First-principles data

Compound; Space group; Functional; Bulk modulus [GPa]
ordered InP0.25As0.75; #38; PBEsol; 58